Within PET-MAD-S 1.6 (machine-learned potential), the ordered W0.75Mo0.25Si2(010) surface (No. 71) (7.9 Å thin film) is found to have a surface energy σ of 2.14 J m-2.

Measurements on GaAs (F-43m) find a surface energy of 0.87 J/m² ((110) face, fracture energy, fracture experiments). the 2H-GaAs(11-20) surface (10.0 Å thin film) was studied in PET-OMAD-S (machine-learned potential), where its surface energy σ equals 0.59 J m-2.